Simulation summary

Task: estimate the rev-vdW-DF2 with spin-orbit coupling result for a bilayer of GaSe-type GaInS2 (S-In-Ga-S from the bottom) on ZrS2 in AbC AbbA stacking (sites labeled bottom to top, uppercase for anions and lowercase for cations, strained to the same lattice parameter) (remark: not checked against measurements).
Answer: vacuum-aligned VBM (upper-side vacuum as zero, at 0.24 of the Γ-to-K path) -6.190 eV, layer 1 contribution to the VBM (layers counted from the bottom) 35 %, layer 2 contribution to the VBM (layers counted from the bottom) 65 %, M-point conduction-band minimum (CBM) measured from the upper-surface vacuum level -5.084 eV, wavefunction weight on layer 1 from the bottom at the conduction band edge E_c 99 % and wavefunction weight on layer 2 from the bottom at the conduction band edge E_c 1 %

Q: What does rev-vdW-DF2 give for the SnSSe-on-ZrS₂ bilayer, AbC BcA stacked, with the SnSSe layer ordered S-Sn-Se upward (sites labeled bottom to top, uppercase for anions and lowercase for cations, strained to the same lattice parameter) (remark: not checked against measurements)?
A: The valence band maximum with respect to the top-surface vacuum level is -6.016 eV and the conduction-band minimum (CBM) measured from the upper-surface vacuum level is -5.347 eV.

Task: estimate the HSE06 on r2SCAN+rVV10 geometries result for a bilayer of PtSSe (S-Pt-Se from the bottom) in AbC AcB stacking (stacking sequence read from the bottom up, capital letters denote anions) (remark: not checked against measurements).
Answer: vacuum-aligned VBM (upper-side vacuum as zero, at 0.23 of the Γ-to-K path) -5.300 eV, layer 1 contribution to the VBM (layers counted from the bottom) 60 %, layer 2 contribution to the VBM (layers counted from the bottom) 40 %, conduction-band minimum E_CBM at fractional position 0.50 along Γ→M, with the vacuum level above set to zero -3.906 eV, wavefunction weight on layer 1 from the bottom at the conduction band edge E_c 16 % and wavefunction weight on layer 2 from the bottom at the conduction band edge E_c 84 %

Q: What does LDA give for AA-stacked bilayer 1T-CdBr₂ (stacking sequence read from the bottom up, capital letters denote anions) (remark: not checked against measurements)?
A: The valence band maximum with respect to the top-surface vacuum level is -7.201 eV and the conduction-band minimum (CBM) measured from the upper-surface vacuum level is -4.216 eV.

Task: estimate the LDA result for a parallel bilayer of H-WTe2 on HfS2 in AbC BcB stacking (sites labeled bottom to top, uppercase for anions and lowercase for cations, strained to the same lattice parameter) (remark: not checked against measurements; rough, as the gap is nearly or fully closed).
Answer: valence band maximum with respect to the top-surface vacuum level -5.028 eV and conduction-band minimum (CBM) measured from the upper-surface vacuum level -5.050 eV

Task: estimate the LDA result for a 5-layer stack of InSe in AbbA BccB AbbA CaaC AbbA stacking (stacking sequence read from the bottom up, capital letters denote anions) (remark: not checked against measurements).
Answer: valence band maximum with respect to the top-surface vacuum level -5.493 eV and conduction-band minimum (CBM) measured from the upper-surface vacuum level -4.903 eV

Q: What does rev-vdW-DF2 with spin-orbit coupling give for a parallel bilayer of GaSe-type InTe in AbbA BccB stacking (stacking sequence read from the bottom up, capital letters denote anions) (remark: not checked against measurements)?
A: The VB maximum at 0.14 of the Γ-to-M segment (upper vacuum level set to zero) is -5.153 eV, the layer 1 contribution to the VBM (layers counted from the bottom) is 47 %, the layer 2 contribution to the VBM (layers counted from the bottom) is 53 %, the CBM at Γ vs. vacuum (top surface) is -4.329 eV, the wavefunction weight on layer 1 from the bottom at the conduction band edge E_c is 49 % and the wavefunction weight on layer 2 from the bottom at the conduction band edge E_c is 51 %.

Q: What does LDA give for a bilayer of H-WSeTe (Te-W-Se from the bottom) on H-WSeTe (Se-W-Te from the bottom) in AbA BcB stacking (stacking sequence read from the bottom up, capital letters denote anions) (remark: not checked against measurements)?
A: The valence band maximum with respect to the top-surface vacuum level is -5.561 eV and the conduction-band minimum (CBM) measured from the upper-surface vacuum level is -4.298 eV.

Task: estimate the rev-vdW-DF2 with spin-orbit coupling result for a 0°-aligned MgCl₂-on-GaS heterobilayer with AbbA-BcA stacking order (sites labeled bottom to top, uppercase for anions and lowercase for cations, strained to the same lattice parameter) (remark: not checked against measurements).
Answer: vacuum-aligned VBM (upper-side vacuum as zero, at 0.25 of the Γ-to-K path) -6.291 eV, layer 1 contribution to the VBM (layers counted from the bottom) 97 %, layer 2 contribution to the VBM (layers counted from the bottom) 3 %, CBM at Γ vs. vacuum (top surface) -3.900 eV, wavefunction weight on layer 1 from the bottom at the conduction band edge E_c 98 % and wavefunction weight on layer 2 from the bottom at the conduction band edge E_c 2 %

Q: What does rev-vdW-DF2 with spin-orbit coupling give for a parallel bilayer of GaSe-type GaTe in AbbA BccB stacking (stacking sequence read from the bottom up, capital letters denote anions) (remark: not checked against measurements)?
A: The vacuum-aligned VBM (upper-side vacuum as zero, at 0.12 of the Γ-to-K path) is -5.010 eV, the layer 1 contribution to the VBM (layers counted from the bottom) is 46 %, the layer 2 contribution to the VBM (layers counted from the bottom) is 54 %, the conduction band minimum relative to the vacuum above (at 0.08 of the way from M to K) is -4.237 eV, the wavefunction weight on layer 1 from the bottom at the conduction band edge E_c is 70 % and the wavefunction weight on layer 2 from the bottom at the conduction band edge E_c is 30 %.

Task: estimate the LDA result for the PtSSe-on-ZrS₂ bilayer, AbC BcA stacked, with the PtSSe layer ordered Se-Pt-S upward (sites labeled bottom to top, uppercase for anions and lowercase for cations, strained to the same lattice parameter) (remark: not checked against measurements).
Answer: valence band maximum with respect to the top-surface vacuum level -6.506 eV and conduction-band minimum (CBM) measured from the upper-surface vacuum level -6.109 eV

Q: What does GGA-PBEsol give for a CuInP2S6-type monolayer of AgScP2S6 (relaxed from a polar start, dipole pointing up) (remark: not checked against measurements; it has no polar well)?
A: The valence band maximum with respect to the top-surface vacuum level is -6.065 eV and the conduction-band minimum (CBM) measured from the upper-surface vacuum level is -4.183 eV.

Task: estimate the r2SCAN+rVV10 result for a bilayer of ZrSSe (S-Zr-Se from the bottom) in AbC AcB stacking (sites lettered from the bottom, anions in capitals) (remark: not checked against measurements).
Answer: Γ-point valence band edge referenced to the upper vacuum level -6.252 eV, layer 1 contribution to the VBM (layers counted from the bottom) 25 %, layer 2 contribution to the VBM (layers counted from the bottom) 75 %, M-point conduction-band minimum (CBM) measured from the upper-surface vacuum level -5.242 eV, wavefunction weight on layer 1 from the bottom at the conduction band edge E_c 70 % and wavefunction weight on layer 2 from the bottom at the conduction band edge E_c 30 %

Q: What does rev-vdW-DF2 give for a bilayer of PtSSe (Se-Pt-S from the bottom) on SnS2 in AbC BaC stacking (sites lettered from the bottom, anions in capitals, strained to a common lattice) (remark: not checked against measurements)?
A: The valence band maximum with respect to the top-surface vacuum level is -6.549 eV and the conduction-band minimum (CBM) measured from the upper-surface vacuum level is -6.308 eV.

Task: estimate the rev-vdW-DF2 with spin-orbit coupling result for a 6-layer WSe₂ stack with AbA CaC AbA BcB AbA BcB stacking (stacking sequence read from the bottom up, capital letters denote anions) (remark: not checked against measurements).
Answer: Γ-point valence band edge referenced to the upper vacuum level -5.058 eV, layer 1 contribution to the VBM (layers counted from the bottom) 1 %, layer 2 contribution to the VBM (layers counted from the bottom) 6 %, layer 3 contribution to the VBM (layers counted from the bottom) 23 %, layer 4 contribution to the VBM (layers counted from the bottom) 40 % and layer 5 contribution to the VBM (layers counted from the bottom) 25 %

Q: What does HSE06 on r2SCAN+rVV10 geometries give for a bilayer of HfSSe (S-Hf-Se from the bottom) on HfS₂ in AbC AcB stacking (sites labeled bottom to top, uppercase for anions and lowercase for cations, strained to the same lattice parameter) (remark: not checked against measurements)?
A: The Γ-point valence band edge referenced to the upper vacuum level is -6.283 eV, the layer 1 contribution to the VBM (layers counted from the bottom) is 0.00 %, the layer 2 contribution to the VBM (layers counted from the bottom) is 100 %, the M-point conduction-band minimum (CBM) measured from the upper-surface vacuum level is -4.920 eV, the wavefunction weight on layer 1 from the bottom at the conduction band edge E_c is 74 % and the wavefunction weight on layer 2 from the bottom at the conduction band edge E_c is 26 %.